First-principles data

Within optB88-vdW//rev-vdW-DF2, SiF3CH3(ads) → SiF2CH3(ads) + F(ads) on the Ir(111) surface (remark: not checked against measurements) is found to have a reaction energy (each species adsorbed separately) of 0.72 eV. The reaction Ru(EtCp)2 → C14H17Ru* + H* (by C-H scission; Ru(EtCp)2 = bis(ethylcyclopentadienyl)ruthenium) at a full inhibitor layer of 2,2,6,6-tetramethyl-3,5-heptanedione (enol) (bound by Hthd → C11H19O2* + ½ H2; 1.9 per nm²) on pristine Ru(0001) (1.57 nm² periodic slab model) was studied in optB88-vdW//r2SCAN+rVV10 (remark: not checked against measurements), where its reaction energy (from the separated reactants to the adsorbed products) equals 0.99 eV. Within r2SCAN+rVV10//rev-vdW-DF2, the loss of one Cl atom from adsorbed SiCl3CH2CHCH2 to the Ni/Si-terminated NiSi(111) surface, leaving SiCl2CH2CHCH2* and Cl* (remark: not checked against measurements) is found to have a reaction energy (each species adsorbed separately) of -1.30 eV. The reaction H* + H* → H2(g) (recombinative desorption) at neighbouring atoms of two dimers in one row (Si-H and Si-H) on otherwise clean Si(001)-2×1, with one C atom as the first atom's partner in its dimer (2.36 nm² cell) was studied in RPBE//r2SCAN+rVV10 (remark: not checked against measurements), where its reaction energy (to the separated products) equals 1.26 eV, its reaction energy (to the adsorbed products, before desorption) equals 1.37 eV and its desorption energy of the gaseous product equals -0.11 eV. The reaction Si-H + HCl → Si-Cl + H2 of one molecule with one Si-H bond in hydrogenated amorphous silicon carbide (SiC:H) with 42% H (modelled as Si40C44H60) (at one 1.51 Å bond picked as typical, with the attacked Si bonded to 1 H and 3 C, and the leaving H to 1 Si) was studied in rev-vdW-DF2 on r2SCAN+rVV10 geometries (remark: the same calculation in r2SCAN+rVV10 missed its lab check on reaction energies; the glass is a bond-switching model), where its reaction energy (from the free gas and the empty glass, with the by-product removed to the gas, negative if favourable) equals -0.24 eV. The reaction Si-C + H2 → Si-H + H-C of one molecule with one Si-C bond in amorphous Si28B24N54C8H10 cell representing SiBCN with 8 at.% H (average of 3 typical bonds) was studied in PBE0-D3(BJ) on r2SCAN+rVV10 geometries (remark: the same calculation in r2SCAN+rVV10 missed its lab check on reaction energies; the glass is a bond-switching model; this glass's gap and easiest reactions may be those of defects; many such bonds gave no path), where its reaction energy (from the free gas and the empty glass, negative if favourable) equals 0.72 eV. The reaction [C2H5O]* + Hf(NMe2)4 → NMe2* + [C2H5O]Hf(NMe2)3 (Hf(NMe2)4 = tetrakis(dimethylamido)hafnium) at a full inhibitor layer of ethanol (bound by EtOH → C2H5O* + ½ H2; 5.9 per nm²) on pristine Mo(110) (1.54 nm² periodic slab model) was studied in rev-vdW-DF2//r2SCAN+rVV10 (remark: not checked against measurements; the separated products may be too high), where its reaction energy (from the separated reactants to the separated products) equals 0.63 eV. Within rev-vdW-DF2//r2SCAN+rVV10, the reaction OH* + MeSH → SMe* + H2O (MeSH = methanethiol) on a-Al2O3 (7.2 OH/nm²) (1.11 nm² periodic slab model) (remark: not checked against measurements; one patch of a glass that a learned potential made; the gaseous product is hardly bound there; the product isn't quite the equation's; the slab has a lower form) is found to have a reaction energy (from the separated reactants to the adsorbed products) of 0.41 eV.